Calculated properties

Task: estimate the r2SCAN meta-GGA result for Rh<sub>2</sub>PdPt<sub>3</sub> [No. 123].
Answer: shear modulus G 94.8 GPa, elastic modulus (E) 252 GPa, lateral contraction ratio ν 0.33, crystallographic density D<sub>x</sub> 16.8 g/cm3, bulk modulus of elasticity 246 GPa and universal elastic anisotropy (A<sub>U</sub>) 0.31

Task: estimate the r2SCAN meta-GGA result for LaNiGa<sub>6</sub> [No. 123].
Answer: shear modulus G 45.4 GPa, elastic modulus (E) 117 GPa, lateral contraction ratio ν 0.28, crystallographic density D<sub>x</sub> 7.12 g/cm3, bulk modulus of elasticity 90.0 GPa and universal elastic anisotropy (A<sub>U</sub>) 0.04

Task: estimate the r2SCAN meta-GGA result for SrLa<sub>2</sub>ZnO<sub>5</sub> [No. 140].
Answer: shear modulus G 49.6 GPa, elastic modulus (E) 130 GPa, lateral contraction ratio ν 0.31, crystallographic density D<sub>x</sub> 6.36 g/cm3, bulk modulus of elasticity 113 GPa and universal elastic anisotropy (A<sub>U</sub>) 0.14

Q: What does r²SCAN+rVV10 give for SrLaPd<sub>2</sub>Sb<sub>2</sub> [No. 164]?
A: The shear modulus G is 30.6 GPa, the elastic modulus (E) is 80.7 GPa, the lateral contraction ratio ν is 0.32, the crystallographic density D<sub>x</sub> is 7.24 g/cm3, the bulk modulus of elasticity is 68.0 GPa and the universal elastic anisotropy (A<sub>U</sub>) is 0.49.

Q: What does r2SCAN meta-GGA give for BaAg2MgV2O8 [P-3]?
A: The shear modulus G is 36.6 GPa, the elastic modulus (E) is 97.0 GPa, the lateral contraction ratio ν is 0.33, the crystallographic density D<sub>x</sub> is 5.32 g/cm3, the bulk modulus of elasticity is 90.8 GPa and the universal elastic anisotropy (A<sub>U</sub>) is 0.21.

Q: What does r2SCAN meta-GGA give for MgPd<sub>5</sub>P [No. 123]?
A: The shear modulus G is 61.2 GPa, the elastic modulus (E) is 163 GPa, the lateral contraction ratio ν is 0.33, the crystallographic density D<sub>x</sub> is 9.25 g/cm3, the bulk modulus of elasticity is 159 GPa and the universal elastic anisotropy (A<sub>U</sub>) is 0.68.

Task: estimate the r2SCAN meta-GGA result for CrMn<sub>3</sub>Ga<sub>2</sub>C<sub>2</sub> [No. 156].
Answer: shear modulus G 94.4 GPa, elastic modulus (E) 231 GPa, lateral contraction ratio ν 0.23, crystallographic density D<sub>x</sub> 6.90 g/cm3, bulk modulus of elasticity 139 GPa and universal elastic anisotropy (A<sub>U</sub>) 0.06

Task: estimate the r2SCAN meta-GGA result for PdAg4Au4 [I4/mmm].
Answer: shear modulus G 35.1 GPa, elastic modulus (E) 96.7 GPa, lateral contraction ratio ν 0.38, crystallographic density D<sub>x</sub> 14.4 g/cm3, bulk modulus of elasticity 134 GPa and universal elastic anisotropy (A<sub>U</sub>) 1.1

Q: What does r2SCAN meta-GGA give for antipovite (Cu<sub>5</sub>O<sub>2</sub>(PO<sub>4</sub>)<sub>2</sub>)?
A: The shear modulus G is 41.5 GPa, the elastic modulus (E) is 105 GPa, the lateral contraction ratio ν is 0.27, the crystallographic density D<sub>x</sub> is 4.63 g/cm3, the bulk modulus of elasticity is 56.6 GPa and the universal elastic anisotropy (A<sub>U</sub>) is 3.3.

Q: What does r2SCAN meta-GGA give for Mg<sub>2</sub>Ag<sub>8</sub>Sb [No. 12]?
A: The shear modulus G is 24.3 GPa, the elastic modulus (E) is 66.7 GPa, the lateral contraction ratio ν is 0.37, the crystallographic density D<sub>x</sub> is 8.56 g/cm3, the bulk modulus of elasticity is 84.7 GPa and the universal elastic anisotropy (A<sub>U</sub>) is 2.8.

Task: estimate the r2SCAN meta-GGA result for GdNi<sub>3</sub> [No. 166].
Answer: shear modulus G 58.6 GPa, elastic modulus (E) 154 GPa, lateral contraction ratio ν 0.32, crystallographic density D<sub>x</sub> 9.70 g/cm3, bulk modulus of elasticity 139 GPa and universal elastic anisotropy (A<sub>U</sub>) 0.19

Task: estimate the r2SCAN meta-GGA result for NdNi2Al3 [P6/mmm, no. 191].
Answer: shear modulus G 72.4 GPa, elastic modulus (E) 180 GPa, lateral contraction ratio ν 0.24, crystallographic density D<sub>x</sub> 5.81 g/cm3, bulk modulus of elasticity 117 GPa and universal elastic anisotropy (A<sub>U</sub>) 0.06

Q: What does r2SCAN meta-GGA give for Mg<sub>3</sub>WO<sub>6</sub> [No. 148]?
A: The shear modulus G is 73.0 GPa, the elastic modulus (E) is 188 GPa, the lateral contraction ratio ν is 0.29, the crystallographic density D<sub>x</sub> is 5.38 g/cm3, the bulk modulus of elasticity is 146 GPa and the universal elastic anisotropy (A<sub>U</sub>) is 0.58.

Task: estimate the r2SCAN meta-GGA result for Ca<sub>2</sub>Pt<sub>2</sub>Al<sub>3</sub> [No. 12].
Answer: shear modulus G 47.9 GPa, elastic modulus (E) 120 GPa, lateral contraction ratio ν 0.25, crystallographic density D<sub>x</sub> 6.48 g/cm3, bulk modulus of elasticity 75.9 GPa and universal elastic anisotropy (A<sub>U</sub>) 1.3

Task: estimate the r²SCAN+rVV10 result for RbGeBr3 [Pna21].
Answer: shear modulus G 6.5 GPa, elastic modulus (E) 16.8 GPa, lateral contraction ratio ν 0.29, crystallographic density D<sub>x</sub> 3.90 g/cm3, bulk modulus of elasticity 13.5 GPa and universal elastic anisotropy (A<sub>U</sub>) 1.3

Q: What does r²SCAN+rVV10 give for CrVSe<sub>4</sub> [No. 10]?
A: The shear modulus G is 19.6 GPa, the elastic modulus (E) is 49.7 GPa, the lateral contraction ratio ν is 0.27, the crystallographic density D<sub>x</sub> is 5.55 g/cm3, the bulk modulus of elasticity is 31.9 GPa and the universal elastic anisotropy (A<sub>U</sub>) is 3.3.

Q: What does r2SCAN meta-GGA give for Mn3Rh4Sb [I4/mmm]?
A: The shear modulus G is 90.4 GPa, the elastic modulus (E) is 233 GPa, the lateral contraction ratio ν is 0.29, the crystallographic density D<sub>x</sub> is 9.87 g/cm3, the bulk modulus of elasticity is 185 GPa and the universal elastic anisotropy (A<sub>U</sub>) is 0.38.

Q: What does r2SCAN meta-GGA give for NbNi<sub>9</sub>As<sub>2</sub> [No. 123]?
A: The shear modulus G is 76.5 GPa, the elastic modulus (E) is 204 GPa, the lateral contraction ratio ν is 0.33, the crystallographic density D<sub>x</sub> is 9.24 g/cm3, the bulk modulus of elasticity is 202 GPa and the universal elastic anisotropy (A<sub>U</sub>) is 0.12.

Q: What does r2SCAN meta-GGA give for Ti<sub>2</sub>PtZn<sub>2</sub> [No. 139]?
A: The shear modulus G is 80.2 GPa, the elastic modulus (E) is 201 GPa, the lateral contraction ratio ν is 0.26, the crystallographic density D<sub>x</sub> is 9.27 g/cm3, the bulk modulus of elasticity is 137 GPa and the universal elastic anisotropy (A<sub>U</sub>) is 0.58.

Experimentally, Mg3(PO4)2·8H2O (C2/c) has a density of 2.19 g/cm³ (bobierrite).
Q: What does r²SCAN+rVV10 give for bobierrite (Mg<sub>3</sub>(PO<sub>4</sub>)<sub>2</sub>·8H<sub>2</sub>O)?
A: The shear modulus G is 26.2 GPa, the elastic modulus (E) is 67.6 GPa, the lateral contraction ratio ν is 0.29, the crystallographic density D<sub>x</sub> is 2.22 g/cm3, the bulk modulus of elasticity is 51.5 GPa and the universal elastic anisotropy (A<sub>U</sub>) is 2.0.

Q: What does r2SCAN meta-GGA give for Sc<sub>3</sub>FeAg [No. 11]?
A: The shear modulus G is 27.9 GPa, the elastic modulus (E) is 74.2 GPa, the lateral contraction ratio ν is 0.33, the crystallographic density D<sub>x</sub> is 4.86 g/cm3, the bulk modulus of elasticity is 71.6 GPa and the universal elastic anisotropy (A<sub>U</sub>) is 0.45.

Task: estimate the r2SCAN meta-GGA result for Y<sub>4</sub>AuTeS<sub>2</sub> [No. 10].
Answer: shear modulus G 37.8 GPa, elastic modulus (E) 97.7 GPa, lateral contraction ratio ν 0.29, crystallographic density D<sub>x</sub> 6.36 g/cm3, bulk modulus of elasticity 77.5 GPa and universal elastic anisotropy (A<sub>U</sub>) 1.8

In experiments on Cu0.5Ni0.5 (alloy, Fm-3m), the Young's modulus is 200 GPa (film, homogeneous annealed foil, (111) texture, in-plane, microtensile test).
Task: estimate the r2SCAN meta-GGA result for NiCu [No. 59].
Answer: shear modulus G 68.7 GPa, elastic modulus (E) 184 GPa, lateral contraction ratio ν 0.34, crystallographic density D<sub>x</sub> 9.29 g/cm3, bulk modulus of elasticity 191 GPa and universal elastic anisotropy (A<sub>U</sub>) 0.49

Task: estimate the r2SCAN meta-GGA result for Hf<sub>2</sub>MnZn<sub>6</sub> [No. 164].
Answer: shear modulus G 44.8 GPa, elastic modulus (E) 118 GPa, lateral contraction ratio ν 0.32, crystallographic density D<sub>x</sub> 9.46 g/cm3, bulk modulus of elasticity 111 GPa and universal elastic anisotropy (A<sub>U</sub>) 1.0